Tl2PdCl3Br (Amm2) (-1.6% uniaxial strain along [001]) was studied in HSE, where its calculated VBM–CBM gap equals 1.97 eV. Ba₂CuNiO₄ (C2/m) was studied in HSE, where its calculated VBM–CBM gap equals 2.99 eV.